Calculated properties

According to TASK, an N dangling bond (backed by three Ga) with added F near the interface of Al2SiO5 on GaN(0001) (1.2 Å into the GaN from interface 2, the N face, (000-1), of GaN against Al2SiO5) (remark: one site in one model; one charge is only metastable; a lower structure may be missing; the passivant doesn't stay bonded at the defect; the defect moves or rebonds away from this site; its depth differs with its charge; the same calculation in HSE06 missed its lab check) has a transition level above valence band of GaN (0/-1) of -0.23 eV.
According to DFT-r2SCAN, (V_O + N) near the interface of GaN(0001) with overlying HfO2 (0.8 Å from the Ga-face GaN (0001) interface (interface 1) into the amorphous HfO2) (remark: one site in one model; includes a wider rearrangement of the stack; the same calculation in HSE06 missed its lab check) has a transition level above valence band of GaN (+3/+2) of 0.22 eV, a transition level above valence band of GaN (+2/+1) of 0.37 eV and a transition level above valence band of GaN (+1/-1) of 0.62 eV.
At the TASK level, interstitial O near the interface of Al2O3 on GaN(0001) (0.0 Å into the GaN from interface 2, the N face, (000-1), of GaN against Al2O3, bonded to 3 Ga at charge +2, bonded to 3 Al at charge -2) (remark: one site in one model; a metastable level in HSE06; not converged with the cell's size; the same calculation in HSE06 missed its lab check) shows a transition level above valence band of GaN (0/-1) of 1.50 eV.
According to TASK, the oxygen-vacancy–fluorine complex near the interface of SiO2-capped polar GaN (1.2 Å from the Ga-face GaN (0001) interface (interface 1) into the amorphous SiO2) (remark: one site in one model; a metastable level in HSE06; the same calculation in HSE06 missed its lab check) has a transition level above valence band of GaN (+1/0) of 2.54 eV.
According to TASK, a vacant N site close to the coherent, pseudomorphic Al0.5Ga0.5N/GaN(0001) interface (N-polar (000-1) GaN/Al0.5Ga0.5N interface 2, 4.1 Å into the Al0.5Ga0.5N, site with 2 Al and 2 Ga bonds) (remark: one site in one model; one charge is only metastable; the same calculation in HSE06 missed its lab check) has a transition level above valence band of GaN (+3/+2) of -0.12 eV, a transition level above valence band of GaN (+3/+1) of -0.22 eV and a transition level above valence band of GaN (+2/+1) of -0.31 eV.
At the DFT-r2SCAN level, a vacant Al site close to the coherent, pseudomorphic Al0.25Ga0.75N/GaN(0001) interface (1.6 Å into Al0.25Ga0.75N from interface 1, Ga-face (0001) GaN against Al0.25Ga0.75N, site bonded to 4 N) (remark: one site in one model; a metastable level in HSE06; the defect moves or rebonds away from this site; the same calculation in HSE06 missed its lab check) shows a transition level above valence band of GaN (+3/+2) of 0.39 eV.
According to DFT-HSE06, Si on Ga's site with added H near the interface of Si3N4 on the polar faces of GaN (distance from interface 1 3.3 Å, within GaN, (0001) Ga-face in contact with Si3N4) (remark: one site in one model; the passivant doesn't stay bonded at the defect; its depth differs with its charge; this method missed its lab check) has a transition level above valence band of GaN (+2/+1) of 2.51 eV and a transition level above valence band of GaN (+1/0) of 2.79 eV.